First-principles data

r2SCAN predicts that Y2Ir2In (space group No. 71) ((100) plane strained biaxially by -3%) has a volume of 20.8 Å³/atom.

HSE06 gives Ga4AlSb5 (space group No. 44) a calculated smallest direct gap of 0.994 eV. In experiments on Al0.2Ga0.8Sb (alloy, F-43m), the band gap is 0.94 eV (300 K, cast ingot, p-type 8.6e17 to 2.8e18 cm-3, optical).